clean Ge(001)-(2×1), reaction C2H2(g) → C2H2* (addition to dangling bonds; one C atom bonds to each site) at neighbouring atoms of two dimers in one row (bare Ge and bare Ge), 2.56 nm² slab cell / HSE06-D3(BJ)//r2SCAN+rVV10 (remark: r2SCAN+rVV10 missed its lab check on barriers) / activation barrier (from the adsorbed state) 0.96 eV / transition-state energy (relative to the separated reactants) 0.41 eV / reverse barrier 0.57 eV